Simulation summary

We ran HISS on the (100) BaPt2Ga2 surface (space group P4/nmm, No. 129) (8.9 Å thin film) and found that its computed energy gap is 0.00 eV. When the (100) CaAuGa surface (space group C2/m, No. 12) (7.7 Å thin film) is calculated with r²SCAN+SOC, the N(E) within ~0.2 eV of E_F is 0.611 states/eV per atom. We ran DFT-r2SCAN on the (001) surface of VOF (space group P41212) (9.1 Å film) and found that its computed energy gap is 0.28 eV. We ran DFT-r2SCAN on a Ti-for-W substitution (Ti(W)) in δ-tungsten mononitride (space group P-6m2, No. 187) (1 out of 18) and found that its N(E) within ~0.4 eV of E_F is 0.481 states/eV per atom. When Rh2Al2Ge (space group P-3m1, No. 164) is calculated with HISS, the computed energy gap is 0.00 eV. We ran PET-OMat-S (machine-learned potential) on WPd4 (space group I4/m, No. 87) and found that its K_0 is 202 GPa. We ran DFT-PBEsol on the (110) FePt2Zn surface (space group P4/mmm, No. 123) (3.9 Å thin film) and found that its surface energy σ is 2.16 J m⁻². When Se substituting for O (next to 2 Ir) in Y2Ir2O7 (space group Fd-3m) (1 in 28) is calculated with DFT-PBEsol, the N(E) within ~0.4 eV of E_F is 0.451 states/eV per atom. When a neutral Sr vacancy (site 2 of 2) in Sr2NiCu (space group R3m) (28-atom cell, from the pure elements) is calculated with r²SCAN+rVV10, the formation energy E_f is 2.30 eV. When a Sc-for-Pt substitution (Sc(Pt)) in 1T-platinum diselenide (1 out of 9) is calculated with DFT-HSE06 (remark: doubtful: it includes the strain energy of another functional's geometry), the substitutional energy is -2.63 eV. We ran DFT-HSE06 on a neutral Hf-site vacancy (V(Hf)) (next to 12 Al, 1 Hf and 3 W) in Hf3WAl8 (space group Cm, No. 8) (periodic cell with 36 atoms) and found that its N(E) within ~0.4 eV of E_F is 0.281 states/eV per atom. We ran HISS on neutral Y on the Zn site (Y(Zn)) in YInZnS3 (space group Cmcm, No. 63) (periodic cell with 36 atoms) and found that its computed occupied-unoccupied gap is 0.812 eV, its total magnetic moment per cell is 1 μB and its largest on-site spin moment is 0.129 μB. We ran DFT-PBEsol on K2Li2SnTe4 (space group Fmm2, No. 42) (remark: without LO-TO splitting) and found that its highest Γ-point phonon frequency is 379 1/cm. We ran DFT-PBEsol on Zr4SnC2Sb (space group P-6m2) and found that its ΔE_f is -0.89 eV atom⁻¹. We ran DFT-r2SCAN on a neutral As-site vacancy (V(As)) (site 2 of 4) in In5Ga2P3As4 (space group Cm, No. 8) (periodic cell with 42 atoms) (remark: doubtful: the moment doesn't fit the electron count, so bands are partly filled on this k-mesh) and found that its total magnetic moment per cell is 0.556 μB and its largest on-site spin moment is 0.056 μB. When Mn3Fe2Ge3 (space group Fmmm, No. 69) is calculated with rVV10, the ΔE_f is 0.04 eV atom⁻¹.